DFT results

- F$_4$K$_2$Mn (I4/mmm): r2SCAN+U density-of-states mass of conduction electrons 0.55 m₀, effective density of states in the conduction band at 300 K 1e+19 cm^-3, energy distance to the next-lowest conduction band with the same spin orientation 1.63 eV, effective mass of holes 35 m₀, valence-band density-of-states effective mass 20 m₀, valence-band effective DOS at 300 K 2.2e+21 cm^-3
- Ag$_8$Se (I4/mmm): r2SCAN Im ε$_{inter}$ at ħω = 0.5 eV 69, Im ε$_{inter}$ at ħω = 0.75 eV 50, Im ε$_{inter}$ at ħω = 1 eV 40, Im ε$_{inter}$ at ħω = 1.25 eV 32, Im ε$_{inter}$ at ħω = 1.5 eV 23, Im ε$_{inter}$ at ħω = 2 eV 17
- Fr$_2$I$_5$Mn (I4mm): r2SCAN+U+rVV10 valence-band effective DOS at 300 K 1.6e+20 cm^-3, ΔE to next VB (same spin) 0.00 eV, ΔE to VB top of opposite spin 0.13 eV
- L12-ordered Fe$_3$Pt: r2SCAN principal component of the electric field gradient at the iron site -0.89 ×10²¹ V/m², η of the EFG at Fe 0.00, principal component of the electric field gradient at the platinum site 0.00 ×10²¹ V/m²
- V5Mo2Al (I4/mmm): r2SCAN lightness in the CIE L*a*b* color space 79, a* value 2, yellowness (b*) -1, CIELAB chroma 2
- F$_4$PdZn (C2/c): r2SCAN K/μ 2.87, P-wave velocity V$_P$ 5.02 km s⁻¹, speed of sound (transverse waves) 2.45 km s⁻¹, Debye sound velocity v$_D$ 2.75 km s⁻¹, Θ$_D$ 354 K, amorphous limit of the lattice thermal conductivity 1.0 W/(m·K)
- Y2TiS5 (Pnma): r2SCAN E$_{hull}$ 43 meV/atom, E$_{coh}$ per atom 5.49 eV atom⁻¹, mass density 4.14 g/cm^3
- KSSeY (R3m): r2SCAN+rVV10 V/N 27.0 A^3/atom
- As$_2$Rb$_8$Te (Immm): r2SCAN+rVV10 shifted to the HSE06 gap long-wavelength limit of the optical refractive index n$_∞$ 2.38, ε$_{inf}$ 5.66, refractive index at a wavelength of 589 nm 2.72, optical birefringence (λ → ∞) 0.039, birefringence at 589 nm 0.150, E$_{onset}$ (direct absorption, α = 1/μm) 1.16 eV
- C$_{12}$H$_{14}$Cl$_8$N$_2$Sb$_2$ (P-1): r2SCAN+rVV10 minimum H–C interatomic distance 1.08 Å, minimum N–C interatomic distance 1.34 Å, smallest carbon–carbon separation d$_{min}$ 1.37 Å, minimum Sb–Cl interatomic distance 2.42 Å, minimum H–Cl interatomic distance 2.49 Å
- Y2FeSi (Amm2): r2SCAN volume-normalized absorption cross section of a small nanosphere in water (400–700 nm) 19 μm²/μm³, volume-normalized absorption cross section of a small nanosphere in water (700–1350 nm) 6.2 μm²/μm³
- Cs$_2$GdI$_6$K (Fm-3m): r2SCAN+rVV10 density-of-states mass of conduction electrons 24 m₀, effective density of states in the conduction band at 300 K 2.9e+21 cm^-3, energy distance to the next-lowest conduction band with the same spin orientation 0.04 eV, opposite-spin CB edge relative to the overall CB minimum 0.71 eV, effective mass of holes 1.6 m₀, valence-band density-of-states effective mass 5.7 m₀
- F$_5$NaW (C2/c): r2SCAN+U shifted to the HSE06 gap refractive index along the c axis at 589 nm 1.48, refractive index along the b axis at 589 nm 1.53, refractive index at 589 nm normal to the bc plane 1.53
- MgCuGa2 (Cmcm): r2SCAN single-crystal elastic constant C11 159 GPa, single-crystal elastic constant C12 34.5 GPa, single-crystal elastic constant C13 64.9 GPa, single-crystal elastic constant C22 160 GPa, single-crystal elastic constant C23 57.5 GPa, single-crystal elastic constant C33 129 GPa
- La$_5$Pb$_3$ (P6$_3$/mcm): r2SCAN magnetic polarization J 0.12 T, Fermi-level spin polarization 71 %
- C$_{10}$H$_9$AuBrNS (P-1): r2SCAN+rVV10 shifted to the HSE06 gap E$_{onset}$ (direct absorption, α = 1/μm) 3.95 eV, computed absorption onset relative to the band gap 0.04 eV, E$_{onset}$ (direct absorption, α = 10/μm) 4.23 eV, direct absorption coefficient at 589 nm 0.00 per μm, ideal solar cell efficiency for a 0.5 μm thick absorber with direct absorption only 0.0 %
- Cs$_2$H$_2$Te (C2/c): r2SCAN+rVV10 shifted to the HSE06 gap E$_{onset}$ (direct absorption, α = 1/μm) 3.81 eV, computed absorption onset relative to the band gap 0.28 eV, E$_{onset}$ (direct absorption, α = 10/μm) 4.04 eV, direct absorption coefficient at 589 nm 0.00 per μm, ideal solar cell efficiency for a 0.5 μm thick absorber with direct absorption only 0.2 %
- Ru$_3$ScSn$_2$ (P-3m1): r2SCAN mean Bader charge on scandium atoms 1.55 e, mean Bader charge on ruthenium atoms -0.84 e, mean Bader charge on tin atoms 0.49 e
- La6Ge2AsSe3 (C2/m): r2SCAN+rVV10 occupation n_5d per La atom 1.9, occupation n_4f per La atom 0.2, centroid of the occupied La 4f PDOS (E$_F$ = 0) -1.92 eV, occupation n_4s per Ge atom 1.3, centroid of the occupied Ge 4s PDOS (E$_F$ = 0) -7.48 eV, occupation n_4p per Ge atom 3.0
- NaS$_4$SbTl$_2$ (Pmn2$_1$): r2SCAN+rVV10 mean Bader charge on sodium atoms 0.87 e, mean Bader charge on thallium atoms 0.60 e, mean Bader charge on antimony atoms 1.66 e, mean Bader charge on sulfur atoms -0.93 e
- HfZr2Co2 (P4/mbm): r2SCAN + spin-orbit coupling m$_{orb}$(Co) for M ∥ c 0.060 μB, Co orbital moment for magnetization along the a axis 0.065 μB
- Rb2TlFeF6 (P21/c): r2SCAN+U absolute local spin moment on Fe including SOC 4.08 μB
- GaIrLi$_2$ (F-43m): r2SCAN Im ε$_{inter}$ at ħω = 0.5 eV 20, Im ε$_{inter}$ at ħω = 0.75 eV 28, Im ε$_{inter}$ at ħω = 1 eV 40, Im ε$_{inter}$ at ħω = 1.25 eV 28, Im ε$_{inter}$ at ħω = 1.5 eV 20, Im ε$_{inter}$ at ħω = 2 eV 16
- C$_{17}$H$_{10}$F$_4$N$_2$ (P-1): r2SCAN+rVV10 shifted to the HSE06 gap long-wavelength limit of the optical refractive index n$_∞$ 1.94, ε$_{inf}$ 3.76, refractive index at a wavelength of 589 nm 2.09, optical birefringence (λ → ∞) 0.787, birefringence at 589 nm 1.032, E$_{onset}$ (direct absorption, α = 1/μm) 2.92 eV
- Cl$_7$Cs$_4$U (C2/m): HSE06 computed direct band gap 2.82 eV
- Cr$_8$Cu$_3$S$_{16}$Sn (R3m): r2SCAN Cu 3d projected DOS at the Fermi level (states/eV per Cu atom) 0.47, Cr 3d projected DOS at the Fermi level (states/eV per Cr atom) 0.19, Sn 5s projected DOS at the Fermi level (states/eV per Sn atom) 0.034, Sn 5p projected DOS at the Fermi level (states/eV per Sn atom) 0.011, S 3p projected DOS at the Fermi level (states/eV per S atom) 0.24
- AlHfRu$_2$ (P4/mmm): r2SCAN Hf NQCC (absolute value) 210 MHz, frequency of the uppermost Hf NQR line 45.0 MHz, principal component of the electric field gradient at the aluminum site 0.95 ×10²¹ V/m², η of the EFG at Al 0.00, Al NQCC (absolute value) 3.38 MHz, frequency of the uppermost Al NQR line 1.01 MHz
- LaPdAuGa2 (P4/nmm): r2SCAN K$_0$ 104 GPa
- As$_3$Yb$_4$ (I-43d): r2SCAN absolute local spin moment on Yb including SOC 0.13 μB, total spin mag. moment incl. SO coupling 0.50 μB per formula unit
- Pd$_5$PtZn$_6$ (Immm): r2SCAN (remark: elastically unstable) single-crystal elastic constant C44 79.9 GPa, single-crystal elastic constant C55 -16.6 GPa, single-crystal elastic constant C66 79.6 GPa
- Bi$_3$In$_4$Pb (I4/mcm): r2SCAN+rVV10 modulus of rigidity 11.6 GPa, modulus of elasticity in tension 32.0 GPa, Poisson ratio (ν) 0.38, mass density 9.23 g/cm^3, bulk modulus (K) 45.2 GPa, elastic anisotropy (universal index) 3.6
- BaSrPd2 (Amm2): r2SCAN average volume of barium atoms by Bader partitioning 28.7 Å3, average volume of strontium atoms by Bader partitioning 21.6 Å3, average volume of palladium atoms by Bader partitioning 32.6 Å3